First-principles data

We ran rVV10 on Te2 Zr1 (R3̄m, rhombohedral) and found that its N(E) within ~0.2 eV of E_F is 0.305 states/eV per atom and its mean magnitude of the group velocity on the Fermi surface is 4.515 10⁵ m/s. When Hf2 In1 N1 (R3m, rhombohedral) is calculated with MACE-MPA-0 (machine-learned potential), the G_VRH is 76.90 GPa, the Young's modulus E in the Hill approximation is 198.0 GPa, the stiffness matrix element C11 is 243.2 GPa, the stiffness matrix element C12 is 85.99 GPa, the stiffness matrix element C13 is 117.9 GPa and the stiffness matrix element C33 is 276.9 GPa. When As8 Ga9 N1 (P31m, trigonal) is calculated with PBEsol, the G_VRH is 43.41 GPa, the Young's modulus E in the Hill approximation is 109.1 GPa, the stiffness matrix element C11 is 139.7 GPa, the stiffness matrix element C12 is 46.22 GPa, the stiffness matrix element C13 is 37.53 GPa and the stiffness matrix element C33 is 151.7 GPa. We ran LDA on Co1 Mn1 Te1 (F4̄3m, cubic) (+3% axial strain along [111] at fixed cross-section) and found that its N(E) within ~0.2 eV of E_F is 0.500 states/eV per atom, its mean magnitude of the group velocity on the Fermi surface is 3.826 10⁵ m/s, its degree of spin polarisation around E_F is 99.88 % and its largest atomic spin magnetic moment is 3.387 Bohr magnetons. When KTlBa2Br6 (R3) is calculated with r2SCAN, the directionally averaged hole effective mass (harmonic mean) is 8.035 m₀. When Cd1 Mg1 S1 Te4 Zn3 (Cm, monoclinic) is calculated with MACE-MPA-0 (machine-learned potential), the formation energy is -0.6 eV atom⁻¹. We ran PBEsol on Ba2PbSnSe3S (Pm) (-1% uniaxial strain along [001]) and found that its V/N is 31 Å^3/atom. We ran r2SCAN on In2 N4 Sc1 Y1 (P2/m, monoclinic) (+1.2% isotropic strain within the (001) plane) and found that its V/N is 13 Å^3/atom. We ran PBEsol on Cu2B2S3Se (C2) (-1% biaxial strain in the (001) plane) and found that its lowest ω_opt(Γ) (< 0 if imaginary) is 82.47 cm⁻¹, its mean high-frequency relative permittivity is 9.092 and its long-wavelength refractive index n_∞ averaged over polarisation directions is 3.015. When Co1 Fe1 Si2 (P4/mmm, tetragonal) is calculated with mBEEF, the formation energy is -0.4 eV atom⁻¹. When Nb1 Se4 Zr1 (I4̄m2, tetragonal) (uniaxial [001] strain of -1%) is calculated with PET-OMAD-S (machine-learned potential), the E(ε) − E(0) is 0.505 meV/atom and the σ (uniaxial, tension positive) is -0.734 GPa. When As1 Pd1 Zn1 (F4̄3m, cubic) is calculated with r2SCAN, the lattice constant a is 5.933 Å, the mass density is 7.846 g/cm3, the mean nearest-neighbour distance is 2.569 Å and the average distance d_avg from Pd to the 8 nearest atoms is 2.569 Å. When Cd1 Hg4 Se2 Te3 (Imm2, orthorhombic) is calculated with PET-OMat-S (machine-learned potential), the lowest ω_opt(Γ) (< 0 if imaginary) is 21.43 cm⁻¹. When Ba2 O9 Sc4 Sr1 (R3̄m, rhombohedral) is calculated with SCAN (remark: doubtful: it includes the strain energy of another functional's geometry), the formation energy is -3.6 eV atom⁻¹. We ran MS1 on Cu1 La1 (R3̄m, rhombohedral) (remark: doubtful) and found that its mean magnitude of the group velocity on the Fermi surface is 2.707 10⁵ m/s. We ran PBEsol on Al1 B3 P4 (R3m, rhombohedral) and found that its bulk modulus K is 125 GPa. We ran WC on YScInN3 (P3m1) (remark: doubtful) and found that its directionally averaged hole effective mass (harmonic mean) is 0.531 m₀. We ran BEEF-vdW on Fr1 H1 Pt1 (Cmcm, orthorhombic) (remark: without LO-TO splitting) and found that its maximum zone-center phonon frequency (no LO-TO splitting) is 1561 cm⁻¹. When C3 Cd2 N6 Zn1 (C2/m, monoclinic) (under 16 GPa pressure) is calculated with HISS+SOC, the V/N is 11 Å^3/atom. We ran r2SCAN on N4 Sn3 (Pnma, orthorhombic) and found that its effective mass of electrons is 0.11 m₀. When Hf1 N3 Ta1 Ti1 (I4mm, tetragonal) is calculated with PBEsol (remark: without LO-TO splitting), the maximum zone-center phonon frequency (no LO-TO splitting) is 645 cm⁻¹. We ran r2SCAN on Cu1 Li1 Sc2 Se4 (I4̄2m, tetragonal) ([100]–[001] shear strain: +1.8%) and found that its mean nearest-neighbour distance is 2.492 Å, its d_min(Cu–first shell) is 2.444 Å and its maximum first-shell Cu–neighbour separation r_max is 2.450 Å. We ran r2SCAN on B2 Ga1 In1 P4 (Amm2, orthorhombic) and found that its formation energy is -0.1 eV atom⁻¹. When Ca2 Pd3 Si1 (R3̄m, rhombohedral) is calculated with r2SCAN (remark: without LO-TO splitting), the maximum zone-center phonon frequency (no LO-TO splitting) is 271 cm⁻¹.